Computed values

- P4/nmm BaHfN2(001) on F-43m GaP(110): r2SCAN+rVV10 with HSE06 band edges valence band offset ΔE$_v$ (positive if lower in GaP) 1.21 eV, conduction band offset ΔE$_c$ (positive if lower in GaP) 1.14 eV
- film of zinc germanium arsenide (100) [I-42d] on InGaAs$_2$(001) [P-4m2] [zincblende (100)], lattice match 3: r2SCAN+rVV10 (remark: not checked against measurements) valence band offset ΔE$_v$ (positive if lower in InGaAs$_2$) 0.09 eV, conduction band offset ΔE$_c$ (positive if lower in InGaAs$_2$) 0.45 eV
- film of titanium dioxide (112) [I4$_1$/amd] on zinc germanium phosphide (100) [I-42d]: r2SCAN+rVV10 with HSE06 band edges valence band offset ΔE$_v$ (positive if lower in ZnGeP$_2$) -2.52 eV, conduction band offset ΔE$_c$ (positive if lower in ZnGeP$_2$) -0.80 eV
- film of InGaAs$_2$(100) [P-4m2] [zincblende (110)] on InGaP$_2$(112) [P-4m2] [zincblende (110)], lattice match 4: DFT-HSE06 (remark: not checked against measurements) valence band offset ΔE$_v$ (positive if lower in InGaP$_2$) 0.53 eV, conduction band offset ΔE$_c$ (positive if lower in InGaP$_2$) -0.68 eV
- film of copper tantalum sulfide (100) [P-43m] on bismuth tetratitanate (100) [C2/c]: r2SCAN+rVV10 with HSE06 band edges valence band offset ΔE$_v$ (positive if lower in Bi$_2$Ti$_4$O$_{11}$) 1.99 eV, conduction band offset ΔE$_c$ (positive if lower in Bi$_2$Ti$_4$O$_{11}$) 1.28 eV
- film of zinc telluride (110) [F-43m] on silicon carbide (110) [F-43m]: r2SCAN+rVV10 with HSE06 band edges valence band offset ΔE$_v$ (positive if lower in SiC) 0.98 eV, conduction band offset ΔE$_c$ (positive if lower in SiC) 0.79 eV
- F-43m ZnS(110) on I-42d CuAlS2(110): r2SCAN+rVV10 with dielectric-dependent hybrid r2SCAN band edges valence band offset ΔE$_v$ (positive if lower in CuAlS$_2$) -0.87 eV
- film of hafnium disulfide (0001) [P-3m1] on magnesium cyanamide (01-12) [R-3m]: r2SCAN+rVV10 with HSE06 band edges valence band offset ΔE$_v$ (positive if lower in MgCN$_2$) -0.99 eV, conduction band offset ΔE$_c$ (positive if lower in MgCN$_2$) -4.17 eV
- I-42d ZnSnSb2(100) on P-4m2 InGaSb2(001) [zincblende (100)], fit 3: r2SCAN+rVV10 with dielectric-dependent hybrid r2SCAN band edges (remark: not checked against measurements) valence band offset ΔE$_v$ (positive if lower in InGaSb$_2$) 0.01 eV, conduction band offset ΔE$_c$ (positive if lower in InGaSb$_2$) 0.27 eV
- film of AlGaAs$_2$(100) [P-4m2] [zincblende (110)] on barium dititanate (10-1) [C2]: r2SCAN+rVV10 with HSE06 band edges valence band offset ΔE$_v$ (positive if lower in BaTi$_2$O$_5$) 2.98 eV, conduction band offset ΔE$_c$ (positive if lower in BaTi$_2$O$_5$) 1.16 eV
- film of lutetium niobate (010) [C2/c] on bismuth vanadate (010) [Pbcn]: r2SCAN+rVV10 with HSE06 band edges valence band offset ΔE$_v$ (positive if lower in BiVO$_4$) -0.25 eV, conduction band offset ΔE$_c$ (positive if lower in BiVO$_4$) 1.41 eV
- film of copper(I) sulfide (101) [P4$_3$2$_1$2] on calcium hydride iodide (001) [P4/nmm]: r2SCAN+rVV10 with HSE06 band edges valence band offset ΔE$_v$ (positive if lower in CaHI) 1.40 eV, conduction band offset ΔE$_c$ (positive if lower in CaHI) -1.20 eV
- film of boron nitride (111)B [F-43m] on lead chloride (001) [Pnma]: r2SCAN+rVV10 with HSE06 band edges valence band offset ΔE$_v$ (positive if lower in PbCl$_2$) 1.47 eV
- film of cadmium germanium arsenide (100) [I-42d] on alumina(100) [C2/m]: r2SCAN+rVV10 with HSE06 band edges valence band offset ΔE$_v$ (positive if lower in Al$_2$O$_3$) 3.98 eV, conduction band offset ΔE$_c$ (positive if lower in Al$_2$O$_3$) -2.21 eV
- film of cesium oxide (0001) [R-3m] on ThCu$_2$P$_2$(0001) [P-3m1]: r2SCAN+rVV10 with HSE06 band edges valence band offset ΔE$_v$ (positive if lower in ThCu$_2$P$_2$) 0.14 eV, conduction band offset ΔE$_c$ (positive if lower in ThCu$_2$P$_2$) 2.06 eV
- P4/nbm BaAl2Te4(100) on I41/a BaMoO4(101): r2SCAN+rVV10 with HSE06 band edges valence band offset ΔE$_v$ (positive if lower in BaMoO$_4$) 2.57 eV, conduction band offset ΔE$_c$ (positive if lower in BaMoO$_4$) -0.94 eV